Simulation summary

Br-covered Si(001)-2×1, reaction H2(g) + Br* → H* + HBr(g) (exchange with a surface group; the two bonds swap partners) at a surface Si atom, 2.36 nm² cell by r2SCAN+rVV10 (remark: not checked against measurements) => adsorption energy before reaction (negative if bound) -0.03 eV, reaction energy (from the separated reactants to the separated products) 0.78 eV, reaction energy (from the separated reactants to the adsorbed products, before desorption) 0.63 eV, desorption energy of the gaseous product 0.16 eV
hydroxylated α-cristobalite SiO2(101) with 4.9 single silanols per nm², reaction O-AlMe(OiPr)* + H → O-AlMe(OCMe2)* + H2 (hydrogen abstraction by a radical; following O-H* + AlMe2(OiPr) → O-AlMe(OiPr)* + CH4; the grafted Al is bonded to one O and one OH of the surface), 1.63 nm² slab cell by rev-vdW-DF2//r2SCAN+rVV10 (remark: not checked against measurements) => adsorption energy before reaction (negative if bound) -0.11 eV, reaction energy (from the separated reactants to the separated products) -0.59 eV, reaction energy (from the separated reactants to the adsorbed products, before desorption) -0.66 eV, desorption energy of the gaseous product 0.07 eV